- B5NP4 (#8), -3% strain along [010], no Poisson relaxation: DFT-PBEsol reciprocal of the direction-averaged inverse hole effective mass 0.288 mₑ, E(ε) − E(0) 13.10 meV atom⁻¹, stress along the uniaxial loading direction (positive for tension) -13.77 GPa